Computed values

Within r²SCAN+rVV10, Ba2TiTaO6 (Fm-3m) (remark: doubtful) is found to have a mean density of states in a window of roughly ±0.4 eV centred on EF of 0.225 states/eV per atom.
Lu substituting for Sc in Sc2ZnAl3 (R-3m) (1 in 8) was studied in BEEF-vdW, where its mean density of states in a window of roughly ±0.4 eV centred on EF equals 0.685 states/eV per atom.
Within HSE06, monoclinic Ca3Pt7Al2 (C2/m) is found to have a mean density of states in a window of roughly ±0.4 eV centred on EF of 0.312 states/eV per atom.
Ge_As (site 3 of 3) in tetragonal La2Rh3NiAs4 (P-4m2) (25% Ge doping) was studied in v2-sregTM, where its mean density of states in a window of roughly ±0.4 eV centred on EF equals 0.643 states/eV per atom.